crystal, space group, case, method, remark, result
orthorhombic CoReSi, "Pnma, orthorhombic", -, DFT-r2SCAN, -, volume 12.0 Å3/atom
rhombohedral Ac3IrMg, "R3m, rhombohedral", -, DFT-PBEsol, -, modulus of rigidity (G) 18 GPa; tensile modulus 48 GPa
trigonal Cl2IrLa2, "P-3m1, trigonal", -, DFT-r2SCAN, -, volumetric mass density 6.06 g cm⁻³; decomposition energy (negative if stable) 82 meV atom⁻¹; atomization energy per atom 5.33 eV atom⁻¹; electronic DOS g(EF) 0.64 per eV per atom
tetragonal As2BeGe, "I-42d, tetragonal", Ga incorporated on the Ge sublattice, a hydrogen-like model (on r2SCAN's band mass), a hydrogen-like estimate, "ionisation energy of the Ga acceptor (EA − E_VBM) 0.04 eV; deepest defect energy level (above the VBM or below the CBM, whichever is closer) 0.04 eV"
monoclinic B5I49Nd6Y6, "C2, monoclinic", -, DFT-HSE06, 4f levels left out, calculated E_gap 3.67 eV
trigonal Ba3Li4P4Sr(10-12), "P-3m1, trigonal", slab: large, the study of adsorption in HSE06 (starting from r2SCAN's structures), on one of two sides that nearly tie, HSE06 adsorption energy of CO -0.80 eV
triclinic CrMo2O15W2(001), "P-1, triclinic", -, r2SCAN+rVV10, the crystal distorts in a learned potential, semilocal ionisation potential IP = E_vac − EV 8.91 eV; electron affinity (semilocal DFT) 6.75 eV
tetragonal AlB2W2, "P4/mbm, tetragonal", -, DFT-r2SCAN, -, bulk modulus B 304 GPa
Ca2CuO3, Immm, -, DFT-HSE06, -, formation energy per atom -2.23 eV atom⁻¹
IrTaF9, P-1, -, r2SCAN+D4, -, volume 14.0 Å3/atom
trigonal Sb7Se17Ta4, "P3, trigonal", -, r2SCAN+D4, -, formation energy per atom -0.48 eV atom⁻¹
trigonal I2Y(10-13), "P-3m1, trigonal", -, r2SCAN+rVV10, -, E_vac − EF 3.69 eV
trigonal B3GaHf3Sb2, "P321, trigonal", -, DFT-PBEsol, -, bulk modulus B 103 GPa
cubic Co3Si(311), "Fm-3m, cubic", -, DFT-r2SCAN, -, E_vac − EF 4.43 eV
rhombohedral BrFGa6La4, "R3m, rhombohedral", -, r2SCAN+rVV10, -, formation energy per atom -1.37 eV atom⁻¹
TaSb3O10, P1, -, DFT-r2SCAN, -, volume 11.7 Å3/atom
orthorhombic Al5Hg2Zr, "Pmma, orthorhombic", -, DFT-r2SCAN, -, magnetic moment per atom 0.00 μB per atom
cubic AgBiLaO11Sb3, "P23, cubic", -, DFT-r2SCAN, -, volume 12.9 Å3/atom
trigonal Be3NiPt2(10-11), "P-3m1, trigonal", -, DFT-r2SCAN, -, E_vac − EF 4.84 eV
tetragonal CuHg4Zr5, "P4/n, tetragonal", -, DFT-r2SCAN, -, volumetric mass density 10.38 g cm⁻³; decomposition energy (negative if stable) 136 meV atom⁻¹; atomization energy per atom 3.52 eV atom⁻¹; electronic DOS g(EF) 0.77 per eV per atom
rhombohedral Cs2In7Ni9Sb4, "R-3m, rhombohedral", -, r2SCAN+rVV10, -, bulk modulus B 48 GPa
monoclinic V2O5 (vanadium(V) oxide), "C2/m, monoclinic", -, DFT-r2SCAN, -, weighted surface energy of the Wulff shape 0.21 J/m2; dominant facet family's share of the equilibrium crystal shape (ECS) area 54 %; Wulff shape flatness 2.36; elongation ratio of the Wulff shape 1.43; equilibrium morphology sphericity 0.69; nanoparticle formation energy (size 5 nm) -2.436 eV atom⁻¹
triclinic Be3H4Te5Zn4, "P1, triclinic", -, r2SCAN+rVV10, -, tensile modulus 65 GPa
Ac2PS, R-3m, (10-17) surface, DFT-r2SCAN, -, surface energy σ 0.85 J/m2
cubic Al2Hf2O7(111), "Fd-3m, cubic", -, DFT-PBEsol, -, surface energy σ 0.92 J/m2
tetragonal Cd28Li3Se32V, "P-42m, tetragonal", -, DFT-r2SCAN, -, bulk modulus B 44 GPa
orthorhombic Be3MgPo2Te2, "Pmm2, orthorhombic", -, G0W0@r2SCAN, -, onset of fast impact ionization (II) by conduction electrons in one-shot GW 6.4 eV; onset of fast hole impact ionization (II) in one-shot GW 11.1 eV; G_0W_0 lifetime τe at E − E_CBM = 15 eV 0.54 fs; one-shot GW band gap adopted for the impact-ionization rate calculation 2.75 eV
Te20O41, P1, -, DFT-r2SCAN, -, modulus of rigidity (G) 23 GPa; tensile modulus 52 GPa
rhombohedral MgRu7Ti6(14-50), "R-3, rhombohedral", -, DFT-r2SCAN, -, E_vac − EF 4.46 eV
hexagonal Al3Nb2Os, "P6_3/mmc, hexagonal", -, DFT (LDA), -, formation energy per atom -0.42 eV atom⁻¹
monoclinic AsAuBGe30Ni25Pt5Rh(001), "Pm, monoclinic", nonmagnetic calculation, DFT-r2SCAN, -, surface energy σ 1.33 J/m2
TiW3, Immm, -, DFT-r2SCAN, -, volume 15.8 Å3/atom